With r²SCAN, we obtain for cubic HoNi₄Cd [#216] a V/N of 13.9 Å³/atom.

With r2SCAN+U+rVV10, we obtain for cubic Rb₂AgFeCl₆ [#225] a V/N of 25.5 Å³/atom.